- BiCd₂O₂(AsO₄) (Cmc2₁, No. 36): PBE total magnetic moment per atom 0.00 Bohr magnetons per atom
- La₂TiS₅ (Pba2, No. 32): r²SCAN D_calc 4.56 g cm⁻³, formation energy with respect to competing phases 20 meV/atom, cohesive energy 5.53 eV per atom
- La2MnMoO6 (P21/c): r²SCAN volume 13.1 Å^3/atom
- BiCdO2I (P4/mmm): r2SCAN+rVV10 D_calc 7.83 g cm⁻³, formation energy with respect to competing phases 30 meV/atom, cohesive energy 3.36 eV per atom
- LaLuIrO₆ (P312, No. 149): r²SCAN D_calc 7.67 g cm⁻³, cohesive energy 6.03 eV per atom
- CaZrMoO₆ (P2₁2₁2, No. 18): PBE volume 13.4 Å^3/atom
- NdIrSi₃ (I4mm, No. 107): r²SCAN bulk elastic modulus 135 GPa
- Ca₃Al₂O₆ (R-3c, No. 167): r2SCANh calculated energy gap 6.12 eV